TlSnCl3 in R3c, Bi substituting for Sn (Bi_Sn), 1 out of 6; PBEsol (remark: doubtful: the moment doesn't fit the electron count, so bands are partly filled on this k-mesh); net spin moment of the cell 0.556 μB; largest spin moment on one atom 0.163 μB
Cs5CuO2Te in P4/mmm, neutral vacant Cu site (Vac_Cu), 36-atom supercell; PBEsol; net spin moment of the cell 1 μB; largest spin moment on one atom 0.115 μB
Co2B2O5 in P-1, In substituting for Co (In_Co) (site 2 of 2), 1 out of 8; r2SCAN+rVV10; net spin moment of the cell 20 μB; largest spin moment on one atom 2.636 μB
VPd9Sn2 in P4/mmm, Si substituting for Sn (Si_Sn), 1 out of 4; r2SCAN+D3(BJ)-ATM (remark: doubtful); net spin moment of the cell 2.571 μB
Mg2SiO4 in P-3m1, Cu substituting for Si (Cu_Si), 1 out of 6; vdW-DF; net spin moment of the cell 3 μB; largest spin moment on one atom 0.957 μB
CuSiO3 in Pmma, Cr substituting for Si, 1 in 8; r2SCAN (remark: not the ground state); net spin moment of the cell 10 μB; largest spin moment on one atom 1.668 μB
Ga2B4As3Sb3 in P3m1, neutral As-on-B antisite (site 2 of 4), 36-atom cell; r2SCAN (remark: doubtful); net spin moment of the cell 0.372 μB; largest spin moment on one atom 0.024 μB
Cu2TeBr6 in R-3, neutral Br vacancy, 36-atom cell; mTASK; net spin moment of the cell 1 μB; largest spin moment on one atom 0.341 μB
Ba3Ti2MnO9 in P-3m1, neutral vacant Ba site (Vac_Ba) (site 2 of 2), 30-atom supercell; EV93; net spin moment of the cell 4.001 μB; largest spin moment on one atom 2.524 μB
TeO3 in R-3c, Rh substituting for Te, 1 in 8; r2SCAN+SOC; net spin moment of the cell 2.985 μB; largest spin moment on one atom 1.219 μB; largest orbital moment on one atom, in size 0.008 μB
Ca2Nb2O7 in Fd-3m, Cr substituting for Nb, 1 in 8; GAM; net spin moment of the cell 1.03 μB; largest spin moment on one atom 1.734 μB
Cd3STe2 in P3m1, Bi substituting for S (Bi_S), 1 out of 4; PBEsol (remark: doubtful); net spin moment of the cell 0.222 μB; largest spin moment on one atom 0.048 μB
triclinic CaGe2O5, Mo substituting for Ge (Mo_Ge) (site 2 of 3), 1 out of 12; r2SCAN; net spin moment of the cell 2 μB; largest spin moment on one atom 1.185 μB
SrTa2O6 in P4/mmm, neutral Sr interstitial, 36-atom cell; LDA; net spin moment of the cell 0.000 μB; largest spin moment on one atom 0.000 μB
MgCd2SSe2 in P3m1, Bi substituting for Se (Bi_Se) (next to 3 Cd and 3 Mg), 1 out of 18; r2SCAN+D3(BJ) (remark: doubtful: the moment doesn't fit the electron count, so bands are partly filled on this k-mesh); net spin moment of the cell 0.778 μB; largest spin moment on one atom 0.216 μB
wolframite-type InVO4 in P2/c, Zr substituting for V, 1 in 4; N12; net spin moment of the cell 0.999 μB; largest spin moment on one atom 0.411 μB
InPO4 in I4_1/amd, Sn substituting for In (Sn_In), 1 out of 6; PBEsol+D3 (remark: doubtful); net spin moment of the cell 0.000 μB; largest spin moment on one atom 0.000 μB
In2MnZnF6 in Fm-3m, Ga substituting for Mn (Ga_Mn), 1 out of 4; r2SCAN+rVV10 (remark: doubtful: the moment doesn't fit the electron count, so bands are partly filled on this k-mesh); net spin moment of the cell 14.89 μB; largest spin moment on one atom 4.405 μB
BaSrTiSe4 in P2_1/m, Nb substituting for Ti (Nb_Ti), 1 out of 4; r2SCAN+D3(BJ); net spin moment of the cell 1 μB; largest spin moment on one atom 0.589 μB
In5NP4 in Cm, neutral vacant P site (Vac_P) (site 3 of 4), 30-atom supercell; PBEsol (remark: doubtful: the moment doesn't fit the electron count, so bands are partly filled on this k-mesh); net spin moment of the cell 0.546 μB; largest spin moment on one atom 0.033 μB
K2CdSn in Cmcm, neutral Sn self-interstitial (Sn_i), 32-atom supercell; LDA; net spin moment of the cell 0.000 μB; largest spin moment on one atom 0.000 μB
Ba3SiO5 in I4/mcm, Na substituting for Ba (Na_Ba) (10-fold site), 1 out of 12; r2SCAN; net spin moment of the cell 1 μB; largest spin moment on one atom 0.248 μB
fergusonite LuNbO4 in C2/c, P substituting for O (3-fold site), 1 in 16; r2SCAN; net spin moment of the cell 1 μB; largest spin moment on one atom 0.411 μB
BaSrPt in F-43m, Cu substituting for Pt (Cu_Pt), 1 out of 8; r2SCAN (remark: doubtful); net spin moment of the cell 0.500 μB; largest spin moment on one atom 0.058 μB
V5S8 in C2/m, B substituting for S (site 2 of 3), 1 in 16; vdW-DF2 (remark: doubtful); net spin moment of the cell 7.077 μB; largest spin moment on one atom 1.664 μB
scheelite-type HfGeO4, As substituting for Ge (As_Ge), x_As = 25%; r2SCAN+rVV10; net spin moment of the cell 1 μB; largest spin moment on one atom 0.187 μB
CsAgS3 in C2/c, Sb substituting for S (6-fold site), 1 in 24; r2SCAN; net spin moment of the cell 1 μB; largest spin moment on one atom 0.233 μB
KAuTe in P6_3/mmc, Sb substituting for Te (Sb_Te), 1 out of 8; HSE06 (remark: doubtful); net spin moment of the cell 0.000 μB; largest spin moment on one atom 0.000 μB
AgBC4N4 in P-43m, Ca substituting for Ag (Ca_Ag), 1 out of 4; PBEsol; net spin moment of the cell 1 μB; largest spin moment on one atom 0.078 μB
Sn3Sb4 in P-43m, neutral Sn vacancy, 28-atom cell; Hartree-Fock (remark: doubtful: the moment doesn't fit the electron count, so bands are partly filled on this k-mesh); net spin moment of the cell 1 μB; largest spin moment on one atom 0.156 μB
BiFeAl2O6 in R3, neutral vacant O site (Vac_O) (4-fold site), 40-atom supercell; TASK (remark: not the ground state); net spin moment of the cell 18 μB; largest spin moment on one atom 4.103 μB
Ga7AlN5P3 in Pm, neutral N self-interstitial (N_i), 32-atom supercell; r2SCAN; net spin moment of the cell 0.998 μB; largest spin moment on one atom 0.344 μB